First-principles data

matlockite-type BaFCl (P4/nmm, No. 129), neutral chlorine vacancy, 24-site supercell, all Δμ = 0 relative to the elemental phases | SevenNet-l3i5 (machine-learned potential) | ΔEf 3.26 eV
hexagonal Ti4ZnSiC2 (P-6m2, No. 187), neutral titanium vacancy (site 2 of 2), 32-site supercell, all Δμ = 0 relative to the elemental phases | optB86b-vdW (remark: doubtful: it includes the strain energy of another functional's geometry) | ΔEf 4.65 eV
orthorhombic TaNbW2S8 (Imm2, No. 44), neutral tungsten vacancy, 24-site supercell, all Δμ = 0 relative to the elemental phases | PBE+D3(BJ) | ΔEf 6.04 eV
monoclinic In2Ga3AlN6 (Pm, No. 6), neutral aluminum on the gallium site (site 3 of 3), 24-site supercell, all Δμ = 0 relative to the elemental phases | PBE | ΔEf -1.71 eV
hexagonal Ta3WN4 (P-6m2, No. 187), neutral tantalum vacancy (site 1 of 2), 32-site supercell, all Δμ = 0 relative to the elemental phases | r²SCAN | ΔEf 1.57 eV
monoclinic InGa2Al3P6 (Cm, No. 8), neutral aluminum vacancy (site 3 of 3), 36-site supercell, all Δμ = 0 relative to the elemental phases | MACE-MPA-0 (machine-learned potential) | ΔEf 3.38 eV
tetragonal SnTe2 (I41/amd, No. 141), neutral tin vacancy, supercell of 24 atoms, under tin-rich conditions | PBEsol | ΔEf 1.02 eV
Ga3P2Bi (I-4m2), neutral Ga interstitial, 30-atom cell, from the pure elements | PET-OMAD-S (machine-learned potential) | ΔEf 1.60 eV
trigonal CoNi2Si6 (P-3m1, No. 164), neutral nickel vacancy, 36-site supercell, all Δμ = 0 relative to the elemental phases | PET-OMat-S (machine-learned potential) | ΔEf 2.50 eV
rock-salt CaSe (Fm-3m), neutral Se interstitial, 32-atom cell, Se-rich | PBE (remark: doubtful: it includes the strain energy of another functional's geometry) | ΔEf 3.13 eV
trigonal ScRuB (P31m, No. 157), neutral boron vacancy (9-fold site), 27-site supercell, all Δμ = 0 relative to the elemental phases | PBEsol | ΔEf 0.86 eV
moncheite (PtTe2), neutral platinum vacancy, supercell of 27 atoms, under platinum-rich conditions | PBE+D3(BJ) | ΔEf 1.98 eV
GeC, neutral carbon vacancy in a sheet, supercell of 32 atoms, under germanium-rich conditions | PBE (remark: doubtful) | ΔEf 3.47 eV
hexagonal Na3Cl2Br (P-6m2, No. 187), neutral sodium vacancy (next to 6 Cl), 24-site supercell, all Δμ = 0 relative to the elemental phases | MACE-MPA-0 (machine-learned potential) | ΔEf 3.88 eV
cubic Cs2GeCl6 (Fm-3m, No. 225), neutral germanium vacancy, 36-site supercell, all Δμ = 0 relative to the elemental phases | SevenNet-l3i5 (machine-learned potential) | ΔEf 6.63 eV
Zn2InAl3O8 (P1), neutral O vacancy (site 5 of 8), 28-atom cell, from the pure elements | MACE-MPA-0 (machine-learned potential) | ΔEf 4.85 eV